{"formula": "amorphous SiO2 (4.1 OH/nm²)", "case": "etch step (*O)2SiF2 + HF(g) → (*O)SiF3 + *OH (HF breaking the Si-O back bond, with a neighbouring group of the surface as the proton's relay; once the site has reacted with 1 HF), initial first coordination shell of one Si: F at 1.57, 1.58 Å and O at 1.59, 1.61 Å, in-plane cell area 1.45 nm²", "xc": "r2SCAN+rVV10", "remark": "one patch of a glass that a learned potential made; one site of one small amorphous model; the surface is metastable, as it has a lower form", "Si-F separation at the saddle point (bond formed in the reaction) [Å]": 1.57, "O-H distance at the transition state (a bond that the reaction forms, shorter of two) [Å]": 0.97, "O-H distance at the transition state (a bond that the reaction forms, longer of two) [Å]": 1.43, "r(F-H) at the TS, bond broken [Å]": 3.34, "r(O-H) at the TS, bond broken [Å]": 1.14, "r(Si-O) at the TS, bond broken [Å]": 2.75}